DFT results

Pb₅Si₄C₃ (space group Pm, monoclinic)
functional: DFT-r2SCAN
shortest distance from C to its first shell of neighbours: 1.350 Å
longest distance from C to its first shell of neighbours: 1.803 Å

C₁₆H₆Cl₂N₄ (space group P2₁/c, monoclinic)
functional: r2SCAN+D3(BJ)
shortest distance from C to its first shell of neighbours: 1.081 Å
longest distance from C to its first shell of neighbours: 1.493 Å

Sn3Si3C4Ge2 (space group Cm)
functional: DFT-r2SCAN
shortest distance from C to its first shell of neighbours: 1.831 Å
longest distance from C to its first shell of neighbours: 2.373 Å

C₆H₁₄N₂ (space group P2₁/c, monoclinic)
functional: HSE06+D3
shortest distance from C to its first shell of neighbours: 1.090 Å
longest distance from C to its first shell of neighbours: 1.106 Å

LaYFe₂CSi₂ (space group Cm, monoclinic)
functional: DFT-r2SCAN
shortest distance from C to its first shell of neighbours: 1.780 Å
longest distance from C to its first shell of neighbours: 1.783 Å

Ti₁₀B₅CSi₄ (space group Pm, monoclinic)
functional: DFT-r2SCAN
shortest distance from C to its first shell of neighbours: 2.104 Å
longest distance from C to its first shell of neighbours: 2.221 Å

C₈H₄Cl₂N₂ (space group C2/c, monoclinic)
functional: r2SCAN+D3(BJ)
shortest distance from C to its first shell of neighbours: 1.083 Å
longest distance from C to its first shell of neighbours: 1.427 Å

C₁₀H₄N₄S₄ (space group P2₁/c, monoclinic)
functional: HSE06+D3
shortest distance from C to its first shell of neighbours: 1.079 Å
longest distance from C to its first shell of neighbours: 1.441 Å

C₂₈H₁₆N₂ (space group C2/c, monoclinic)
functional: r2SCAN+D3(BJ)
shortest distance from C to its first shell of neighbours: 1.080 Å
longest distance from C to its first shell of neighbours: 1.431 Å

C₃₈H₂₂ (space group P2₁/c, monoclinic)
functional: HSE06+D3
shortest distance from C to its first shell of neighbours: 1.081 Å
longest distance from C to its first shell of neighbours: 1.427 Å

ordered Ge₁.₅Si₁.₅C (space group Pm, monoclinic)
functional: DFT-r2SCAN
shortest distance from C to its first shell of neighbours: 1.581 Å
longest distance from C to its first shell of neighbours: 1.581 Å

C₇H₁₃ClN₂O₅ (space group P2₁/c, monoclinic)
functional: rVV10
shortest distance from C to its first shell of neighbours: 1.090 Å
longest distance from C to its first shell of neighbours: 1.161 Å